DFT-r2SCAN run on La2NiRh3Ge4 (P-4m2, tetragonal) finished: ρ = 8.45 g/cm^3
r2SCAN+U shifted to the HSE06 gap run on Sr4FeRuO8 (Cmmm) finished: zero-frequency electronic refractive index = 2.24, ε∞ = 5.03, refractive index at 589 nm = 2.49, long-wavelength Δn = 0.083, double refraction for 589 nm light = 0.173, absorption threshold for vertical transitions at α = 1 μm⁻¹ = 2.14 eV
DFT-r2SCAN run on Al2HfO5 (Cmcm) finished: elastic stiffness C11 = 304 GPa, elastic stiffness C12 = 137 GPa, elastic stiffness C13 = 140 GPa, elastic stiffness C22 = 334 GPa, elastic stiffness C23 = 98.7 GPa, elastic stiffness C33 = 235 GPa
DFT-r2SCAN run on CaLaPd4Ge2 (P-6m2, hexagonal) finished: average volume per atom = 20.1 Å³ per atom
DFT-r2SCAN run on TaFeSi (Pnma, orthorhombic) finished: elastic stiffness C44 = 142 GPa, elastic stiffness C55 = 112 GPa, elastic stiffness C66 = 169 GPa
r2SCAN+U run on NiPt(BO3)2 (R-3, rhombohedral) finished: elastic stiffness C15 = 13.9 GPa
DFT-r2SCAN run on Ba3Ir2Sn4 (C2/m, monoclinic), Mössbauer signal from 193Ir nuclei finished: δIS (Ir, rel. to Ir metal) = -0.32 mm/s
DFT-r2SCAN run on LaAu11Al (C2/m, monoclinic) finished: PDOS(EF) of lanthanum 5d orbitals per eV per atom of La = 0.57, PDOS(EF) of lanthanum 4f orbitals per eV per atom of La = 0.093, PDOS(EF) of gold 5d orbitals per eV per atom of Au = 0.077, PDOS(EF) of aluminum 3p orbitals per eV per atom of Al = 0.36